At the r²SCAN level, the (113) surface of YMg2Ge2 (space group P4/mmm) shows a work function of 4.15 eV.
At the r²SCAN level, the (111) surface of YMg2Si2 (space group P4/mmm) shows a work function of 3.84 eV.
At the r²SCAN+rVV10 level, the (103) surface of CaCo2Si2 (space group I4/mmm) (no spin) shows a work function of 3.92 eV.
At the r²SCAN level, the (100) surface of CeMg2Si2 (space group P4/mmm) shows a work function of 3.16 eV.
At the r²SCAN+rVV10 level, the (110) surface of HfCu2Zn (space group Fm-3m) shows a work function of 4.27 eV.
According to r²SCAN+rVV10, the (110) surface of D022 TiAl3 (space group I4/mmm) has a work function of 4.23 eV.
According to r²SCAN+rVV10, the (110) surface of Heusler Cu2HfAl has a work function of 4.58 eV.
According to r²SCAN+rVV10, the (110) surface of Heusler Cu2ZrAl (space group Fm-3m) has a work function of 4.45 eV.
At the r²SCAN level, the (101) surface of Ca2MgIr2 (space group Immm) shows a work function of 2.84 eV.
At the r²SCAN+rVV10 level, the (112) surface of ScIn3 (space group I4/mmm) shows a work function of 3.91 eV.
According to r²SCAN+rVV10, the (010) surface of SrRhSn2 (space group Cmcm) has a work function of 2.55 eV.
According to r²SCAN+rVV10, the (114) surface of LiSn3 (space group I4/mmm) has a work function of 4.03 eV.
According to r²SCAN+rVV10, the (111) surface of ZrAu2Zn (space group Fm-3m) has a work function of 4.69 eV.
At the r²SCAN level, the (111) surface of LiIrIn2 (space group Fm-3m) shows a work function of 3.60 eV.
At the r²SCAN level, the (110) surface of LiSc2Re (space group Fm-3m) shows a work function of 3.70 eV.
At the r²SCAN level, the (201) surface of Sc2Au (space group Pnma) shows a work function of 3.34 eV.